Computed values

formula  symmetry  system  functional  remark  ²⁹Si isotropic hyperfine coupling constant [MHz]  ²⁹Si dipolar hyperfine coupling T (A∥ = a_iso + 2T) [MHz]
diamond cubic Si  Fd-3m  B on Si's site next to interstitial Si, charge 0, spin 1/2, about Cs symmetry, nucleus: Si with 4 Si at 2.34 to 2.35 Å, 3.48 Å from the atom with the most spin, mean of 2 alike  HSE  this charge is never the stable one; the isotropic part lacks core polarization  -27.3  -3.31